Simulation summary

With rigid-ion Morse (force field), we obtain for ordered Sn$_{0.5}$Si$_{0.5}$O$_2$ [P2$_1$] (uniaxial [100] strain of +3.6%, laterally clamped) (remark: doubtful: it relaxed to a cell whose proportions differ from the given one's by over 8%) an energy relative to the unstrained cell of 2.337 meV/atom and a uniaxial stress, positive in tension of 1.368 GPa. With MACE-MPA-0+D3(BJ) (machine-learned potential), we obtain for BiTeCl [P6$_3$mc] (under uniaxial strain of +1.5% in the [0001] direction) an energy relative to the unstrained cell of 0.521 meV/atom and a uniaxial stress, positive in tension of 0.340 GPa. With PET-OMat-S (machine-learned potential), we obtain for SrY$_2$CoO$_5$ [Immm] (+2.4% equibiaxial strain in (001), other strain components zero) an energy relative to the unstrained cell of 12.58 meV/atom and a mean in-plane stress, positive in tension of 6.010 GPa. Calculations on ordered CsZnCl$_{1.5}$Br$_{1.5}$ [P$\bar{6}$m2] (biaxially strained by -1.2% in the (10$\bar{1}$0) plane) with DFT-PBE yield an energy relative to the unstrained cell of 1.195 meV/atom and a mean in-plane stress, positive in tension of -0.415 GPa. Calculations on SrZn$_2$Ge$_2$ [I4/mmm] (under uniaxial strain of +1% in the [100] direction) with SevenNet-l3i5 (machine-learned potential) yield an energy relative to the unstrained cell of 0.304 meV/atom and a uniaxial stress, positive in tension of 0.459 GPa. Calculations on ordered ZnSn$_{0.5}$Ge$_{0.5}$O$_3$ [R3] (biaxially strained by +1% in the (0001) plane) with DFT-PBE yield an energy relative to the unstrained cell of 2.479 meV/atom and a mean in-plane stress, positive in tension of 3.635 GPa. Calculations on Ti$_4$CN [I$\bar{4}$m2] (biaxially strained by +0.5% in the (001) plane) with GFN1-xTB (tight binding) yield an energy relative to the unstrained cell of 0.624 meV/atom and a mean in-plane stress, positive in tension of 1.402 GPa. Calculations on Sb2WO6 [Aea2] (+2% biaxial strain in the (010) plane, other dimensions held) with PET-OMat-S (machine-learned potential) (remark: doubtful: it relaxed to a cell whose proportions differ from the given one's by over 8%) yield an energy relative to the unstrained cell of 5.884 meV/atom and a mean in-plane stress, positive in tension of 2.894 GPa. Calculations on ordered Cd$_{0.5}$Zn$_{0.5}$S [P6$_3$mc] (biaxially strained by -2% in the (10$\bar{1}$0) plane) with Stillinger-Weber (force field) yield an energy relative to the unstrained cell of 8.676 meV/atom and a mean in-plane stress, positive in tension of -3.207 GPa. Calculations on Sn2STe [Cm] (-1% uniaxial strain along [100]) with DFT-PBE yield an energy relative to the unstrained cell of 0.375 meV/atom and a uniaxial stress, positive in tension of -0.282 GPa. With PET-OMat-S (machine-learned potential), we obtain for ScLuTa$_2$O$_8$ [P2] (uniaxial [001] strain of +3%, laterally clamped) an energy relative to the unstrained cell of 9.709 meV/atom and a uniaxial stress, positive in tension of 8.306 GPa. Calculations on ordered Al$_{0.25}$In$_{0.25}$Ga$_{0.5}$Sb [P$\bar{4}$m2] (biaxially strained by -1.5% in the (100) plane) with DFT-PBE yield an energy relative to the unstrained cell of 4.022 meV/atom and a mean in-plane stress, positive in tension of -1.373 GPa.